DFT (r2SCAN) run on orthorhombic Ca5SnGeTe3(0 0 1) slab [No. 38] finished: surface energy = 0.32 J/m²
DFT (r2SCAN) run on Gd3RuO7 [Cmc21] finished: shear modulus = 74 GPa, Young's modulus = 188 GPa
DFT (r2SCAN) run on monoclinic TaNb5C6 [No. 12] finished: ratio of the second-greatest to the greatest of the three principal plasma energies = 0.98, share of sunlight that a flat surface absorbs = 36 %, transmittance of daylight through a film 10 nm thick = 43 %, plasmonic quality −ε1/ε2 at 633 nm = 0.33, reflectance at 633 nm = 50 %, contrast of the reflectance between polarisations at 633 nm = 0 points
DFT (r2SCAN) run on Fe2P-type Pd2Si finished: shear modulus = 53 GPa, Young's modulus = 146 GPa
DFT (r2SCAN) run on trigonal Cu6Ge2HI7 [No. 156] finished: calculated Kane energy of the transition across the least direct gap = 0.72 eV
DFT (PBEsol) run on tetragonal MnFeNi6 [No. 123] finished: phonon-limited resistivity at 300 K along the best direction = 2.79 μΩ cm
DD-RSH-CAM with spin-orbit coupling run on monoclinic SrBiScHfO6 [No. 7] finished: calculated band gap = 4.47 eV
DFT (r2SCAN) run on Zn2SiO4 phase II(1 0 1) slab finished: surface energy = 1.15 J/m²
r2SCAN+rVV10 run on tetragonal Al2TeS4 [No. 87], temperature: 300 finished: lattice thermal conductivity along c at 300 K by the Boltzmann equation in r2SCAN = 9.57 W/(m K)
DFT (r2SCAN) run on KAuS [Cmcm] finished: formation energy = -0.88 eV per atom
DFT (r2SCAN) run on tetragonal AgCuHgSiTe4 [No. 82], temperature: 300 finished: lattice thermal conductivity in its best direction at 300 K by the Boltzmann equation in r2SCAN = 0.96 W/(m K), mean lattice thermal conductivity with one isotope of each element at 300 K by the Boltzmann equation in r2SCAN = 0.96 W/(m K), share of the heat-carrying phonons' scattering that is by four-phonon collisions at 300 K by the Boltzmann equation in r2SCAN = 24.1 %, free path beyond which half of the heat is carried at 300 K by the Boltzmann equation in r2SCAN = 77.3 nm, lattice thermal conductivity along a at 300 K by the Boltzmann equation in r2SCAN = 0.95 W/(m K), lattice thermal conductivity along b at 300 K by the Boltzmann equation in r2SCAN = 0.95 W/(m K)
DFT (r2SCAN) run on Cu3Ga5Al3 [I4mm] finished: formation energy = -0.04 eV per atom
strained cells' stresses (r2SCAN) run on cubic PaCoSn [No. 216], temperature: 900, bands: hse06, carriers: holes, doping: 19 finished: longitudinal modulus, as AMSET was given it = 210 GPa
DD-r2SCANH with spin-orbit coupling run on GaAl4Sb5 [I-4] finished: excess of the least direct gap over the band gap by DD-r2SCANH = 0.31 eV
DFT (r2SCAN) run on cubic AuBe2(2 1 1) slab [No. 227] finished: surface energy = 1.64 J/m²
DFT (r2SCAN) run on Na4AgAu [P4/mcc], (101) surface finished: work function = 2.79 eV
DFT (r2SCAN) run on hexagonal BaY4Si3O13 [No. 173] (remark: or more) finished: hole mass in the heaviest direction = 50 mₑ
DFT (r2SCAN) run on orthorhombic NaTl2Cl3 [No. 65] finished: formation energy = -1.46 eV per atom
DFT (r2SCAN) run on KYMg4Se4S2 [P-3m1] finished: volume = 26.0 Å³ per atom
hybrid DFT (HSE06) run on monoclinic Rb3Y2ScSe6 [No. 12] finished: calculated least direct gap = 3.17 eV
r2SCAN+rVV10 run on cubic Li2IrSb [No. 216] finished: bulk modulus = 110 GPa
DFT (r2SCAN) run on cubic MgBe3Al4B4 [No. 215], non-spin-polarized finished: volume = 11.1 Å³ per atom
DFT (r2SCAN) run on Ti4In2B2C [R-3m] finished: net magnetic moment = 0.00 μB per atom
r2SCAN+D4 run on Y2C electride [R-3m] finished: formation energy = -0.42 eV per atom